Simulation summary

[DFT-r2SCAN] TaFe2B2 (Pmc21): formation energy = -0.41 eV/atom
[a fit to the RPA's screening (on r2SCAN's bands)] NaMg30AlO32 (P4/mmm): inverse range of the screening = 1.43 Å⁻¹
[DFT-r2SCAN] La5Sn2O12 (C2/m): net magnetic moment = 0.05 μB/atom
[DFT-r2SCAN] BaTiTeO6 (P-31c): formation energy = -2.48 eV/atom
[the study of a defect in HSE06 (with r2SCAN's lattice and size correction)] BeCdSi2P4 (I-4), substitutional Ir impurity at the Be site (Ir_{Be}): defect's donor level by HSE06, below the conduction-band bottom = 1.45 eV, defect's acceptor level by HSE06, above the valence-band top = 1.22 eV, defect's deepest level by HSE06, from the nearer band edge = 0.84 eV
[DFT-r2SCAN] Ca4AlZr4Ge7O28 (P1): bulk modulus = 123 GPa
[DFT-HSE06] Ca2TiSnO6 (P21/c): theoretical band gap = 4.08 eV
[DFT-HSE06] Si53Sb (F-43m): volume = 20.3 Å³/atom
[the study of doping limits (r2SCAN, against HSE06's band edges)] Na2In2SiS6 (Cc): n-type doping limit below the conduction-band bottom = 0.39 eV
[DFT-r2SCAN] Ce2FeIr3 (R-3m), neutral Fe-site vacancy (V_{Fe}): change of the net moment by a vacancy = -3.27 μB
[DFT-HSE06] Mn2CrO4 (C2/c): volume = 10.9 Å³/atom
[derived from a search for surface states (r2SCAN)] Sm2HgO4 (C2/m) (remark: may differ on a face or cut of like energy; 4f levels left out): share of the crystal's semilocal gap that the face keeps = 93 %